{"formula": "isolated TiO₂(110) slab of 8 cation layers cleaved from bulk anatase (I41/amd)", "case": "bare", "xc": "r²SCAN+rVV10", "remark": "not checked against measurements", "spacing between cation layers 1 and 2 (counted from the surface, mean of both faces) [Å]": 0.765, "spacing between cation layers 2 and 3 (counted from the surface, mean of both faces) [Å]": 1.707, "spacing between cation layers 3 and 4 (counted from the surface, mean of both faces) [Å]": 1.074, "spacing between cation layers 4 and 5 (counted from the surface, mean of both faces) [Å]": 1.582}
{"formula": "gaseous Mo(CF3)F5", "case": "name: pentafluoro(trifluoromethyl)molybdenum", "xc": "ωB97M-V without VV10//ωB97X-D3(BJ)", "dipole moment [D]": 0.09}
{"formula": "gas-phase dissociative electron attachment e⁻ + Hf(MeCp)2Me → Hf(MeCp)2⁻ + CH3", "xc": "r²SCAN-D4//ωB97X-D3(BJ)", "remark": "not checked against measurements", "thermochemical threshold energy at 0 K [eV]": 2.69}
{"formula": "reactant-side complex (gas-phase protolysis, AlCl₃ + HI → AlCl₂I + HCl)", "case": "singlet", "xc": "ωB97X-D3(BJ)", "Al-Cl distance (bond that the reaction breaks) [Å]": 2.09, "Al-Cl Mayer bond order (bond that the reaction breaks)": 1.20, "H-I distance (bond that the reaction breaks) [Å]": 1.61, "H-I Mayer bond order (bond that the reaction breaks)": 0.96, "Al-I distance (bond that the reaction forms) [Å]": 2.77, "Al-I Mayer bond order (bond that the reaction forms)": 0.46}
{"formula": "bare monoclinic-phase HfO₂ (001) substrate", "case": "surface Hf atom (bonded to 6 O; 0.8 Å below the adsorbate-free surface's top heavy atom) beside reacted HF (split into F (on Hf) and H (on O)), coverage 0.95 per nm²", "xc": "HSE06 ΔSCF on r²SCAN+rVV10 geometries", "remark": "its lab check passed, but had no case like this; the surface is metastable, as it has a lower form; its calibration, in a metal, may not carry over; other products may be lower; less sure for a transition metal in a compound", "core-level Hf 4f7/2 binding energy (from the vacuum level of the adsorbate-free surface, calibrated to one measured line) [eV]": 22.20}
{"formula": "NH₃ adlayer on the Ru/Si-terminated RuSi(110) surface (CsCl structure)", "case": "0.97 nm² cell", "xc": "optB88-vdW//rev-vdW-DF2", "remark": "not checked against measurements", "mean adsorption energy per adsorbate (negative if bound) (1.0 per nm²) [eV]": -0.96, "mean adsorption energy per adsorbate (negative if bound) (2.1 per nm²) [eV]": -0.87, "mean adsorption energy per adsorbate (negative if bound) (3.1 per nm²) [eV]": -0.81, "mean adsorption energy per adsorbate (negative if bound) (4.1 per nm²) [eV]": -0.76, "mean adsorption energy per adsorbate (negative if bound) (5.1 per nm²) [eV]": -0.65, "mean adsorption energy per adsorbate (negative if bound) (6.2 per nm²) [eV]": -0.56}
{"formula": "bilayer of MoSSe (Se-Mo-S from the bottom) on WSe2 in AbA AcA stacking", "case": "sites lettered from the bottom, anions in capitals, strained to a common lattice", "xc": "optB86b-vdW", "remark": "not checked against measurements", "electrostatic potential step (vacuum above minus below) [mV]": -757.3}
{"formula": "aqueous cleavage of the Si-O bond of Si(OH)2-O in the ring Si(OH)2O(SiH2O)3 (a cluster model of SiO2) by water", "case": "3 further explicit waters, in pure water, associative path", "xc": "ωB97M-V/SMD//B3LYP-D4", "remark": "this method missed its lab check", "Gibbs energy of the reactant complex relative to the separated reactants (25 °C) [kJ/mol]": 12.9, "Gibbs energy of the first transition state relative to the separated reactants (Si-O forms, 25 °C) [kJ/mol]": 52.1, "Gibbs energy of the first intermediate relative to the separated reactants (adduct, 25 °C) [kJ/mol]": 51.1, "Gibbs energy of the second intermediate relative to the separated reactants (adduct, 25 °C) [kJ/mol]": 87.1, "Gibbs energy of the product complex relative to the separated reactants (25 °C) [kJ/mol]": 26.6}